Computed values

When a surface Hf atom (bonded to 6 O, and to F of the adsorbate; 1.6 Å below the adsorbate-free surface's top heavy atom; one of 2 alike) beside intact adsorbed WF6 on hydroxylated monoclinic HfO2 (-111) facet with 2.3 terminal OH and 2.3 μ-OH groups per nm² (areal coverage of 0.76 per square nanometer) is calculated with HSE06 ΔSCF on r²SCAN+rVV10 geometries (remark: its lab check passed, but had no case like this; less sure for a transition metal in a compound), the Hf 4f7/2 relative binding energy (substrate line set to zero) is 0.33 eV.